DFT results

Within DFT (PBEsol), monoclinic MgMnOSe in Pm (remark: doubtful: it includes the strain energy of another functional's geometry) is found to have a formation enthalpy of -1.23 eV per atom.
Within WC, tetragonal Li₂HgI₄ (lithium mercury iodide) in I4̄ is found to have a calculated VBM–CBM gap of 2.03 eV.
orthorhombic TiC₂O₆ in C222 was studied in SevenNet-l3i5 (machine-learned potential), where its cell volume per atom equals 11.4 Å3/atom.
Within PBE+D3(BJ), Mo2SSe2Te in P3m1 (+6.75% shear strain between [11-20] and [0001]) is found to have a mean distance to the closest neighbouring atom of 2.517 Å, a minimum first-shell coordination distance d_min of Te of 2.691 Å and a longest Te–neighbour distance in the first coordination sphere of 2.701 Å.
cubic Pd-Au compound PdAu in Pm3̄m was studied in DFT (PBEsol), where its C44 equals 100.9 GPa and its Voigt-Reuss-Hill Poisson ratio ν_VRH equals 0.404.
Within DFT (PBE), tetragonal neodymium cuprate in I4/mmm is found to have a net magnetic moment μ of 0.85 μB/atom.
Within MACE-MPA-0 (machine-learned potential), a two-dimensional structure of potassium iodide is found to have a formation enthalpy of -1.56 eV per atom.
Within revPBE, monoclinic TiV₃O₈ (titanium vanadium oxide) in P2/m (-0.75% biaxial strain in the (001) plane) is found to have an electronic density of states near the Fermi level (within about 0.4 eV) of 0.418 states/eV per atom, a spin polarisation in the vicinity of the Fermi level of 91.61 % and a largest single-site spin moment (m_max) of 1.140 μ_B.